r2SCAN on a learned potential's paths run on D022 titanium trialuminide, migration of the aluminum vacancy, path: the easiest that leads in all three directions finished: activation energy for migration in all three dimensions = 1.35 eV
r2SCAN+U on a learned potential's paths run on sarcopside-type trinickel bis(orthophosphate) in P2_1/c, migration of the nickel vacancy, ion charge: 2, path: the easiest that leads in all three directions finished: activation energy for migration in all three dimensions = 1.83 eV
r2SCAN on a learned potential's paths run on Mn2CoGe in Imm2, migration of the manganese vacancy, path: the easiest that leads in all three directions finished: activation energy for migration in all three dimensions = 0.90 eV
r2SCAN on a learned potential's paths run on Cu2GeS3 in Imm2, Cu migration by the interstitial mechanism, path: the easiest that leads in all three directions finished: activation energy for migration in all three dimensions = 0.32 eV
r2SCAN on a learned potential's paths run on orthorhombic yttrium(III) fluoride, migration of the fluorine vacancy, ion charge: -1, path: the easiest that leads in all three directions finished: activation energy for migration in all three dimensions = 0.24 eV
r2SCAN+rVV10 on a learned potential's paths run on Ca6CuSb2 in P-62m, Ca migration by the vacancy mechanism, path: the easiest that leads in all three directions finished: activation energy for migration in all three dimensions = 0.64 eV
r2SCAN on a learned potential's paths run on CaFe2O4-type BaLa2O4, migration of the oxygen vacancy, ion charge: -2, path: the easiest that leads in all three directions finished: activation energy for migration in all three dimensions = 0.99 eV
r2SCAN on a learned potential's paths run on stannite copper cadmium tin sulphide in I-42m, migration of the copper vacancy, ion charge: 1, path: the easiest that leads in all three directions finished: activation energy for migration in all three dimensions = 1.30 eV
r2SCAN on a learned potential's paths run on Tb4HfAl15 in R-3m, Al migration by the vacancy mechanism, path: the easiest that leads in all three directions finished: activation energy for migration in all three dimensions = 0.91 eV
r2SCAN on a learned potential's paths run on MAB phase manganese aluminium boride, migration of the boron vacancy, path: the easiest that leads in all three directions finished: activation energy for migration in all three dimensions = 3.96 eV
r2SCAN on a learned potential's paths run on Ti8C5 in R-3m, migration of the titanium vacancy, path: the easiest that leads in all three directions finished: activation energy for migration in all three dimensions = 3.95 eV
r2SCAN on a learned potential's paths run on Cu2In2Se3S in C2, Cu migration by the vacancy mechanism, charge: 1, path: the easiest that leads in all three directions finished: activation energy for migration in all three dimensions = 1.13 eV
r2SCAN on a learned potential's paths run on Cu2HfIn in Fm-3m, Cu migration by the interstitial mechanism, path: the easiest that leads in all three directions finished: activation energy for migration in all three dimensions = 0.17 eV
r2SCAN+rVV10 on a learned potential's paths run on CdZnSe2 in P-4m2, Se migration by the interstitial mechanism, path: the easiest that leads in all three directions finished: activation energy for migration in all three dimensions = 0.82 eV
r2SCAN+U on a learned potential's paths run on Ca2MnO4 in I41/acd, O migration by the vacancy mechanism, charge: -2, path: the easiest that leads in all three directions finished: activation energy for migration in all three dimensions = 1.54 eV
r2SCAN on a learned potential's paths run on Ba4Zr3TiO12 in I4mm, migration of the barium vacancy, ion charge: 2, path: the easiest that leads in all three directions finished: activation energy for migration in all three dimensions = 4.00 eV
r2SCAN on a learned potential's paths run on wurtz-stannite Cu2HgSiS4, diffusion of interstitial copper, ion charge: 1, path: the easiest that leads in all three directions finished: activation energy for migration in all three dimensions = 0.42 eV
r2SCAN on a learned potential's paths run on tetragonal PbTiO3 in P4mm, Pb migration by the interstitial mechanism, charge: 2, path: the easiest that leads in all three directions finished: activation energy for migration in all three dimensions = 1.16 eV
r2SCAN on a learned potential's paths run on BaNb2O6 in Pbam, O migration by the vacancy mechanism, charge: -2, path: the easiest that leads in all three directions finished: activation energy for migration in all three dimensions = 0.68 eV
r2SCAN on a learned potential's paths run on A15 V3Au in Pm-3n, migration of the vanadium vacancy, path: the easiest that leads in all three directions finished: activation energy for migration in all three dimensions = 2.01 eV
r2SCAN on a learned potential's paths run on ordered Cd0.2Zn0.8Se in I-4m2, diffusion of interstitial selenium, path: the easiest that leads in all three directions finished: activation energy for migration in all three dimensions = 0.83 eV
r2SCAN+U on a learned potential's paths run on trinickel diborate kotoite, migration of the nickel vacancy, ion charge: 2, path: the easiest that leads in all three directions finished: activation energy for migration in all three dimensions = 1.93 eV
r2SCAN on a learned potential's paths run on SrIn3 in P63/mmc, In migration by the vacancy mechanism, path: the easiest that leads in all three directions finished: activation energy for migration in all three dimensions = 1.08 eV
r2SCAN+U on a learned potential's paths run on NiWO4 in P2/c, Ni migration by the vacancy mechanism, charge: 2, path: the easiest that leads in all three directions finished: activation energy for migration in all three dimensions = 2.66 eV